When wurtzite Ga0.75Sc0.25N with La on 12.5% of the cation sites (stress-free, one quasi-random Ga30Sc12La6N48 cell) is calculated with DFT (LDA) (remark: the same calculation in r2SCAN+rVV10 missed its lab check), the optical permittivity perpendicular to c is 6.72 and the optical permittivity along c is 6.89.
When an N atom (bonded to 2 C and Si, and to Al of the surface) of intact adsorbed SiH2(NMe2)2 on amorphous Al2O3 with 7.2 OH per nm² (coverage 0.90 per nm²) is calculated with HSE06 ΔSCF on r²SCAN+rVV10 geometries (remark: its lab check passed, but had no case like this; one small patch, and a learned potential made the glass; the surface is metastable, as it has a lower form), the core-level N 1s binding energy (from the vacuum level of the adsorbate-free surface, calibrated to one measured line) is 404.89 eV.
When a freestanding (100)-oriented ZrO₂ thin film 2 cation layers thick, cut from the ferroelectric orthorhombic Pca2_1 phase (polar axis c, with 2 H2O taken up on each face per 26 Å² cell) is calculated with one-shot HSE06 on r²SCAN+rVV10 orbitals and geometries (remark: the same calculation in r2SCAN+rVV10 missed its lab check; rough, as the bare film leaves this phase), the energy change from the bare film (per H2O taken up, negative if favorable) is -0.968 eV.
We ran DFT (r2SCAN) on interstitial Na in a-C:H (36 at.% H) (charge 0, mean over cells' lowest sites) (remark: not checked against measurements; the glass is a bond-switching model; charge or spin leaves the guest in some cells) and found that its solution energy (against bulk Na) is 0.43 eV and its solution energy (against a free Na atom) is -0.65 eV.
When the gas-phase ion-pair dissociation e⁻ + GeF₂Br → GeFBr⁺ + F⁻ + e⁻ is calculated with B2GP-PLYP-D3(BJ)//ωB97X-D3(BJ) (remark: not checked against measurements), the thermochemical threshold energy at 0 K is 10.08 eV.
When the reaction [C6H5N]H* + Hf(NMe2)4 → [C6H5N]Hf(NMe2)3* + HNMe2 (Hf(NMe2)4 = tetrakis(dimethylamido)hafnium) at a full inhibitor layer of aniline (bound by aniline + OH* → C6H6N* + H2O; 3.6 per nm²) on OH-covered wurtzite CoO(0001) (5.7 bridging OH/nm²) as a model for the native oxide on Co (1.40 nm² cell, gas at 10 Pa) is calculated with transition-state theory on rev-vdW-DF2//r²SCAN+rVV10 (remark: not checked against measurements; this method nearly closes the oxide's gap; with estimated vibrations), the log10 of the net rate per site in s⁻¹, ignoring competing reactions (150 °C) is -29.8, the log10 of the net rate per site in s⁻¹, ignoring competing reactions (250 °C) is -25.5 and the log10 of the net rate per site in s⁻¹, ignoring competing reactions (350 °C) is -22.6.
We ran PBEsol on rescaled r²SCAN geometries on cleavage on the (111) plane of Si in Fd-3m (cut between atomic planes 2.36 Å apart, reconstructed in a cell of 3.85 × 6.66 Å) (remark: not checked against measurements) and found that its relaxed work of separation (both faces together, for the lowest structure found in r2SCAN) is 2.76 J/m².
When the Co-doped (101̄1)[12̄10] symmetric tilt grain boundary in hcp Ru (substituting for Ru, 2.53 solute atoms per nm²) is calculated with LDA + Landauer transport (remark: the same calculation in r2SCAN missed its lab check on pure metals' clean boundaries; what a magnetic solute adds depends strongly on the functional; the functionals differ on the solute's moment; may not be converged; its magnetic state is unsure), the specific resistance added to the clean boundary's is 0.035 fΩ m², the specific resistance is 0.318 fΩ m², the mean electron reflection probability is 34.0 % and the Landauer conductance per area is 1.071 ×10¹⁵ S/m².
We ran DFT (r2SCAN) on Si (Fd-3m) with Sb on 1.56% of the Si sites (7.7×10²⁰ cm⁻³) (periodic array of neutral dopants, at the undoped r2SCAN lattice, no spin-orbit coupling) (remark: the same calculation in HSE06 missed its lab check) and found that its Fermi level above the valence band edge is 0.992 eV, its optical effective mass of the electrons is 0.361 m_e and its unscreened plasma energy is 1.72 eV.
We ran DFT (r2SCAN) on copper substituting for boron in cubic boron arsenide in F-43m (remark: the spin is unsure) and found that its unpaired electrons (charge 0) is 0.0, its unpaired electrons (charge -1) is 1 and its unpaired electrons (charge -2) is 0.0.
We ran harmonic transition-state theory on r²SCAN+rVV10//rev-vdW-DF2 on the reaction Pt(CH3)2(cod)* → Pt(CH2)(CH3)(cod)* + H* on Si-terminated PtSi(011) (axes b < a < c) (cod: 1,5-cyclooctadiene) (remark: the same calculation in rev-vdW-DF2 missed its lab check on barriers; it probably has a faster way to split) and found that its log10 of the forward rate constant in s⁻¹ (200 °C) is 0.6, its log10 of the forward rate constant in s⁻¹ (300 °C) is 2.8, its log10 of the forward rate constant in s⁻¹ (400 °C) is 4.3, its log10 of the backward rate constant in s⁻¹ (300 °C, per site at unit coverages) is -7.0 and its log10 of the reaction probability per collision from the gas (300 °C) is 0.0.
When an O atom (bonded to 1 In, 1 Ga and 1 Zn; 3.83 Å from the defect) at interstitial H (charge -1; as H on metal; nearest metals In at 1.9 Å, In at 2.0 Å, Ga at 3.2 Å, Ga at 3.3 Å and Ga at 3.4 Å) in amorphous InGaZnO₄ (a-InGaZnO₄) is calculated with LAK on r²SCAN geometries (remark: such values missed their lab check; a learned potential made the glass; usually not the lowest form at this charge; includes a lasting rearrangement of the glass; the sign means little, as η is near 1), the quadrupole coupling C_Q of ¹⁷O is -4.60 MHz.
We ran r²SCAN+rVV10 on initially bare NiAl(110), after adsorbing 17.3 H per nm² (0.92 nm² cell) and found that its mean Bader charge before the modification (surface Ni bonded to 3 H of the added atoms) is -1.81 e, its mean Bader charge after the modification (surface Ni bonded to 3 H of the added atoms) is -0.75 e, its mean length of the intact back bonds to Al before the modification (surface Ni bonded to 3 H of the added atoms) is 2.448 Å and its mean length of the intact back bonds to Al after the modification (surface Ni bonded to 3 H of the added atoms) is 2.530 Å.
We ran r²SCAN+rVV10 on polar o-HfO₂ with 12.5% of the cations replaced by Al and 3.12% of the O sites left vacant as compensation ((111) film at 0% biaxial strain, one quasi-random Hf28Al4O62 cell) (remark: a more distorted form of the stress-free polar phase is lower) and found that its density is 9.680 g/cm³ and its effective polar phonon frequency is 286 cm-1.
We ran DFT (r2SCAN) on an In atom (with a share of the trapped electrons; neighbours O at 2.10, 2.16, 2.22 and 2.31 Å; nearest metal In at 2.82 Å; 5.3 Å from the defect) at interstitial H (charge -1; as a hydroxyl; nearest metals In at 2.6 Å, In at 2.7 Å, In at 2.9 Å, In at 2.9 Å and Ga at 3.2 Å) in amorphous In-Ga-Zn oxide (In:Ga:Zn = 3:2:1) (remark: a learned potential made the glass; it may ionize in a larger cell; metals trap two of the electrons, and in HSE06 such forms are almost never as stable as charge +1) and found that its gain of s electrons in the atom's sphere (relative to the same atom without the defect) is 0.09.
We ran LAK on r²SCAN geometries on an O atom (neighbours Ga at 1.84 Å (which has 5 O), Ga at 1.85 Å (3 O), Zn at 2.04 Å (5 O); 3.39 Å from the defect) at an O vacancy holding two H (charge +1; as H2; the missing O was bonded to 3 Ga; nearest metals Ga at 1.7 Å, Ga at 2.6 Å, Ga at 2.8 Å, Ga at 2.9 Å and Ga at 3.4 Å) in amorphous Ga-Zn-O with Ga:Zn = 5:1 (remark: not checked against measurements; a learned potential made the glass; this form is never the stable one in HSE06) and found that its isotropic ¹⁷O hyperfine coupling is -66.5 MHz, its principal ¹⁷O hyperfine value (smallest in size) is -53.3 MHz, its principal ¹⁷O hyperfine value (middle in size) is -53.5 MHz and its principal ¹⁷O hyperfine value (largest in size) is -92.8 MHz.